{"formula": "In3Y6O2(101) surface", "sg": "No. 139", "case": "4.6 Å thin film", "xc": "r²SCAN", "density of states within about 0.2 eV of the Fermi level [states/eV per atom]": 0.515}
{"formula": "Cs2ZrBr5I", "sg": "I4mm", "case": "K substituting for Cs, 1 in 8", "xc": "SCAN+rVV10", "remark": "doubtful: it includes the strain energy of another functional's geometry", "substitution energy [eV]": 0.55}
{"formula": "Zn2NbTi", "sg": "No. 123", "xc": "r²SCAN", "lattice constant a [Å]": 3.980, "lattice constant c [Å]": 3.905}
{"formula": "Bi3Sb2Te2(110) surface", "sg": "No. 12", "case": "8.5 Å thin film", "xc": "r²SCAN", "mean distance to the nearest neighbour [Å]": 2.886, "distance between the film's outermost nuclei [Å]": 7.614, "shortest distance between two atoms [Å]": 2.831}
{"formula": "sodium tetrabromogallate (NaGaBr4)", "sg": "No. 62", "case": "neutral Na vacancy defect, supercell size: 24 atoms", "xc": "LDA", "remark": "doubtful: the moment doesn't fit the electron count, so bands are partly filled on this k-mesh", "net spin moment of the cell [μB]": 0.769, "largest spin moment on one atom [μB]": 0.101}
{"formula": "VMg5O6", "sg": "No. 12", "case": "S substitutional on O (site 2 of 2), 1/18 substitution", "xc": "HSE", "remark": "doubtful: two programs disagree under PBEsol", "substitution energy [eV]": 4.80}
{"formula": "CdCo2F6", "sg": "P-31m", "case": "(11-20) surface, 10.3 Å film", "xc": "HSE", "largest spin moment on one atom [μB]": 2.730}
{"formula": "La2AuCu", "case": "(110) film, about 8 Å thick (on the ordered crystal's own axes), with Ag for the outermost Au", "xc": "HSE", "computed band gap [eV]": 0.00}
{"formula": "CuCa2F8(100) surface", "sg": "No. 12", "case": "8.9 Å thin film", "xc": "GAM", "remark": "doubtful: it includes the strain energy of another functional's geometry", "surface energy [J/m2]": 0.46}
{"formula": "Y6IrO12", "sg": "R-3", "case": "neutral O interstitial, 38-atom cell, from the pure elements", "xc": "LDA", "remark": "doubtful: it includes the strain energy of another functional's geometry", "defect formation energy [eV]": 0.39}
{"formula": "Pt5SnP", "sg": "P4/mmm", "case": "Ir substituting for Pt (11-fold site), 1 in 20", "xc": "HSE", "density of states within about 0.4 eV of the Fermi level [states/eV per atom]": 0.245}
{"formula": "TiHf2Pb3O9", "sg": "No. 156", "case": "vanadium substitutional on Hf (site 1 of 2), 1/4 substitution", "xc": "r²SCAN", "net spin moment of the cell [μB]": 1, "largest spin moment on one atom [μB]": 0.973}
{"formula": "Hf2Ge", "sg": "No. 140", "case": "Si substitutional on Ge, 1/8 substitution", "xc": "GGA-PBEsol", "substitution energy [eV]": -0.23}
{"formula": "V2SrO5", "sg": "No. 59", "case": "Cr substitutional on vanadium, 1/8 substitution", "xc": "vdW-DF2", "net spin moment of the cell [μB]": 0.998, "largest spin moment on one atom [μB]": 1.827}
{"formula": "AuPt5Mg2", "sg": "No. 55", "xc": "r²SCAN+D3(BJ)-ATM+SOC", "density of states within about 0.4 eV of the Fermi level [states/eV per atom]": 0.721}
{"formula": "ordered Mg0.5Cd0.5S0.75Te0.25(11-20) surface", "sg": "No. 156", "case": "6.3 Å thin film", "xc": "GGA-PBEsol", "surface energy [J/m2]": 0.40}
{"formula": "LuY7AsP3Te4", "sg": "No. 5", "case": "middle pair", "xc": "PET-OMat-S (machine-learned potential)", "interaction energy of the pair (negative for attraction) [eV]": -0.004}
{"formula": "Hf2ZrTiO2", "sg": "C2/m", "xc": "MACE-MPA-0 (machine-learned potential)", "energy of formation [eV/atom]": -1.77}
{"formula": "InPt2Hf2Sb", "sg": "No. 43", "xc": "r²SCAN", "lattice constant a [Å]": 8.969, "lattice constant b [Å]": 8.969, "lattice constant c [Å]": 12.73}
{"formula": "Hf2ScN3(11-20) surface", "sg": "No. 164", "case": "9.5 Å thin film", "xc": "rev-vdW-DF2", "density of states within about 0.2 eV of the Fermi level [states/eV per atom]": 0.479}
{"formula": "Mg2SiO4", "sg": "Fd-3m", "xc": "HSE", "computed widest gap near the Fermi level [eV]": 6.988, "computed gap between filled and empty levels [eV]": 6.988, "measured": "Mg2SiO4 (forsterite, Pnma): band gap = 7.8 eV"}
{"formula": "RhMo4V5(101) surface", "sg": "No. 123", "case": "11.9 Å thin film", "xc": "HSE", "remark": "doubtful: it includes the strain energy of another functional's geometry", "surface energy [J/m2]": 3.19}
{"formula": "GaPd2Sc2", "sg": "No. 71", "xc": "SOGGA", "density of states within about 0.4 eV of the Fermi level [states/eV per atom]": 0.706}
{"formula": "InB3N4", "sg": "No. 156", "xc": "GGA-PBEsol", "density of states within about 0.4 eV of the Fermi level [states/eV per atom]": 0.138}
{"formula": "PtSnZr2Se8", "sg": "No. 156", "case": "neutral Se vacancy defect (site 8 of 8), 36 atoms per supercell, pure elements as reference", "xc": "HSE06+D3(BJ)", "remark": "doubtful: it includes the strain energy of another functional's geometry", "defect formation energy [eV]": 2.68}
{"formula": "Bi2YLa(11-20) surface", "sg": "No. 166", "case": "9.1 Å thin film", "xc": "HSE", "ionization energy [eV]": 3.69}
{"formula": "Ga2CuV", "sg": "No. 123", "case": "Pd substitutional on Cu, 1/8 substitution", "xc": "r²SCAN", "substitution energy [eV]": -0.54}
{"formula": "PdRh(11-20) surface", "sg": "No. 156", "case": "6.8 Å thin film", "xc": "HSE", "remark": "doubtful", "density of states within about 0.2 eV of the Fermi level [states/eV per atom]": 0.796}
{"formula": "ordered Ga0.375Al0.625P0.25As0.75", "sg": "No. 160", "case": "neutral As vacancy defect (site 3 of 6), 48 atoms per supercell, pure elements as reference", "xc": "r²SCAN", "defect formation energy [eV]": 3.89}
{"formula": "PbRhCe", "sg": "No. 189", "xc": "GGA-PBEsol", "volume [Å³/atom]": 21.9}
{"formula": "BiSn2Cu3", "sg": "No. 194", "xc": "MACE-MPA-0 (machine-learned potential)", "volume [Å³/atom]": 20.2}
{"formula": "YbCs2Br4", "sg": "No. 139", "xc": "GGA-PBEsol", "elastic constant C33 [GPa]": 33.51, "elastic constant C44 [GPa]": 3.71, "highest zone-centre vibration of the computed cell [cm⁻¹]": 172.6, "Poisson's ratio (Hill average)": 0.310, "longitudinal speed of sound in a polycrystal [km/s]": 2.468, "transverse speed of sound in a polycrystal [km/s]": 1.295}